Simulation summary

Crystal & Space group & System & Functional & Remark & Result \\
\hline
RbAsCl4 & C2 & - & DSH & - & calculated energy gap 5.82 eV \\
Ni2AgPb & P4/mmm & - & EAM (force field) & doubtful: it relaxed to a cell whose proportions differ from the given one's by over 8% & K$_0$ 105 GPa \\
orthorhombic Ni$_2$Co$_3$Ga & Cmmm & - & r2SCAN meta-GGA & - & total magnetic moment per atom 1.01 μB per atom \\
tetragonal Au$_5$Zn$_3$ & P4/mmm & at 5 GPa & optPBE-vdW & - & density of states within about 0.2 eV of the Fermi energy 0.245 states/eV per atom \\
Sn2As2Se5 & P-3m1 & P-3m1 order with 29% unlike pairs & MGGAC & - & calculated energy gap 0.30 eV \\
triclinic C$_6$H$_5$BrN$_2$ & P$\bar{1}$ & at 1 GPa & r2SCAN+D3(BJ) & - & atomic volume 11.1 Å³ per atom \\
triclinic ordered Mg$_{1.5}$Zn$_{0.5}$PbS$_2$Se & P1 & - & PET-OMAD-S (machine-learned potential) & - & VRH shear modulus G 10.14 GPa; E$_{Hill}$ 28.39 GPa; ν$_H$ 0.400; polycrystalline P-wave velocity 3.688 km/s; v$_t$ (polycrystal) 1.506 km/s; elastic Debye temperature θ$_D$ 171.4 K \\
tetragonal CsNa$_2$SbSe$_4$ & I$\bar{4}$2m & under uniaxial strain of +0.8% in the [100] direction & mBEEF & - & calculated lowest direct band-gap energy E$_{dir}$ 2.263 eV \\
hexagonal Mo$_4$AlGeC$_2$ & P$\bar{6}$m2 & - & PET-OMat-S (machine-learned potential) & without LO-TO splitting & highest phonon wavenumber at q = 0 (without LO–TO splitting) 569 cm⁻¹ \\
monoclinic silica & Cc & [010], [001] shear strain component = +4.5% & non-SCC DFTB (tight binding) & doubtful: this method may have relaxed the cell to another structure than the given one & ΔE vs. the undeformed cell 0.404 meV/atom; shear stress σ$_s$ 1.190 GPa \\
tetragonal VAl$_2$Fe & I$\bar{4}$m2 & - & RPA@PBEsol & doubtful: it includes the strain energy of another functional's geometry & energy relative to the I4/mmm ordering -16.08 meV/atom \\
rhombohedral Co$_4$Ga$_3$Ge & R3 & - & WC & - & total magnetic moment per atom 0.24 μB per atom \\
trigonal Pt$_4$Cu$_3$AgAs$_8$ & P$\bar{3}$m1 & - & MACE-MPA-0 (machine-learned potential) & - & minimum optical phonon frequency ω$_{min}$ at the Γ point (imaginary modes negative) 36.39 cm⁻¹ \\
monoclinic AgSi$_2$AsP$_2$ & Cc & - & PET-OMat-S (machine-learned potential) & - & minimum optical phonon frequency ω$_{min}$ at the Γ point (imaginary modes negative) 48.21 cm⁻¹ \\
hexagonal TiNi$_7$ & P$\bar{6}$m2 & - & r2SCAN meta-GGA & - & density of states within about 0.2 eV of the Fermi energy 1.328 states/eV per atom; DOS spin polarization near E$_F$ -71.69 %; VRH shear modulus G 74.40 GPa; E$_{Hill}$ 199.8 GPa; C11 321.3 GPa; C12 166.8 GPa \\
tetragonal C$_5$H$_{12}$Te$_4$ & I$\bar{4}$ & - & rVV10 & without LO-TO splitting & highest phonon wavenumber at q = 0 (without LO–TO splitting) 3028 cm⁻¹ \\